Computed values

r2SCAN run on HfNb₂CN₂ [P3m1] finished: DOS near EF (about ±0.2 eV) = 0.413 states/eV per atom
PBEsol run on ZrSnSe₂Te₂, 2D sheet, uniaxially strained by +2.4% along a shortest lattice vector (remark: doubtful) finished: DOS near EF (about ±0.2 eV) = 0.320 states/eV per atom, strain energy per atom = 3.769 meV atom⁻¹
PBEsol run on strontium copper arsenide (SrCu₂As₂) [P-3m1] finished: DOS near EF (about ±0.2 eV) = 0.660 states/eV per atom
PBE run on CdGeNBi [P3m1], at a pressure of 2 GPa finished: DOS near EF (about ±0.2 eV) = 0.171 states/eV per atom
PBEsol run on TaTiSi2 [Cmmm], +1.6% biaxial strain in the (010) plane, other dimensions held finished: DOS near EF (about ±0.2 eV) = 0.532 states/eV per atom
revPBE run on Na2Cl3 [R-3c] finished: DOS near EF (about ±0.2 eV) = 0.761 states/eV per atom
PBEsol run on tantalum niobium carbide (Ta₂NbC₃) [P-62m] finished: DOS near EF (about ±0.2 eV) = 0.600 states/eV per atom
PBEsol run on Ag [Fm-3m], +3% strain applied along the [110] axis finished: DOS near EF (about ±0.2 eV) = 0.265 states/eV per atom, avg. Fermi velocity vF = 14.13 10⁵ m/s, σ_uniaxial (tensile > 0) = 1.161 GPa